Calculated properties

r2SCAN shifted to the HSE06 gap run on monoclinic TcCd2Na3O6 [C2/m] finished: real part of the complex refractive index at 589 nm = 1.30
r2SCAN+U+rVV10 shifted to the HSE06 gap run on TlFe2PdCl8 [C2/m] finished: real part of the complex refractive index at 589 nm = 1.58, direct contribution to the absorption coefficient at 589 nm = 15 per μm